Compound	Symmetry	Case	Method	Remark	Result
InBi (indium monobismuthide)	P4/nmm, no. 129	under uniaxial strain of -1% in the [110] direction	r2SCAN-L	doubtful: the k-mesh, or the interpolation on it, may be too coarse	density of states N(E) averaged over approximately E$_{F}$ ± 0.2 eV 0.264 states/eV per atom; average v$_{F}$ 6.031 10⁵ m/s
NbCoNi	Cmcm, no. 63	-	DFT (PBEsol)	-	enthalpy of formation -0.24 eV/atom
CdNi3O4	Pm-3n	-	DFT (PBEsol)	-	density of states N(E) averaged over approximately E$_{F}$ ± 0.4 eV 0.410 states/eV per atom
FePd$_{2}$Ni	I4/mmm, no. 139	-	EAM (force field)	-	bulk modulus B 169 GPa